{"compound": "substitutional hydrogen on an oxygen site, H_O, in amorphous indium gallium zinc oxide (In:Ga:Zn = 1:4:1)", "method": "DD-PBE0", "remark": "a learned potential made the glass; not checked against measurements; some of its traps are shallow in r2SCAN, and may ionise in a larger cell", "standard deviation of the (+1/-1) charge transition level over sites [eV]": 0.25, "transition energy E(+1/-1), standard deviation over sites, after any downhill jump in each charge state [eV]": 0.25}